First-principles data

At the AFQMC level, tetragonal AgGaGeO<sub>4</sub> (space group No. 82) shows a cohesive energy of 4.545 eV/atom. At the AFQMC level, cubic ordered Rb<sub>0.5</sub>K<sub>0.5</sub>Cl (space group No. 225) shows a cohesive energy of 3.311 eV/atom. At the AFQMC level, tetragonal ClFRb (space group No. 139) shows a cohesive energy of 2.989 eV/atom. At the AFQMC level, rhombohedral potassium azide (space group No. 166) shows a cohesive energy of 3.896 eV/atom. According to AFQMC, trigonal aluminium monotelluride (space group No. 164) has a cohesive energy of 3.473 eV/atom. At the AFQMC level, rhombohedral LiMgH<sub>3</sub> (lithium magnesium hydride) (space group No. 161) shows a cohesive energy of 2.417 eV/atom. According to AFQMC, monoclinic RbAlS<sub>2</sub> (rubidium aluminum sulfide) (space group No. 15) has a cohesive energy of 4.133 eV/atom. At the AFQMC level, monoclinic copper indium disulfide (space group No. 12) shows a cohesive energy of 3.628 eV/atom.